Task: estimate the HSE06 on r2SCAN geometries result for bulk SiGe (F-43m) in which 3.12% of the germanium sites are occupied by zinc (impurity density 7.3×10²⁰ cm⁻³) (ordered-alloy model without spin-orbit coupling, periodic arrangement of neutral dopant atoms, undoped bulk r2SCAN cell dimensions) (remark: this method missed its lab check; the band is ill-defined at some k-points).
Answer: hole optical effective mass 0.356 m_e and bare free-carrier plasmon energy 2.38 eV

Q: What does r2SCAN give for GaAs (F-43m) with Hg on 6.25% of the Ga sites (1.4×10²¹ cm⁻³) (periodic array of neutral dopants, at the undoped r2SCAN lattice, no spin-orbit coupling) (remark: the same calculation in HSE06 missed its lab check; the mass is rough, as the band is strongly mixed)?
A: The hole optical effective mass is 0.451 m_e and the bare free-carrier plasmon energy is 2.05 eV.